BLYP gives a Lu atom occupying an Ag lattice site in L12 Ag₃In (1 of 24 replaced) (remark: doubtful) a D(E) averaged from about 0.4 eV below to about 0.4 eV above EF of 0.331 states/eV per atom.